First-principles data

V-doped 2H-MoSe$_2$ (P63/mmc, 12.5% of Mo sites substituted, 2.0×10²¹ cm⁻³), bulk layered crystal, periodic array of neutral dopants, at the undoped r2SCAN+rVV10 lattice, site symmetry -6m2 / r2SCAN+rVV10 (remark: not checked against measurements) / mean nearest-neighbor distance of V 2.480 Å / displacement of V from the lattice site 0.00 Å / magnetic moment per dopant 0.61 μB / mean nearest-neighbor distance of the replaced atom in the undoped host 2.530 Å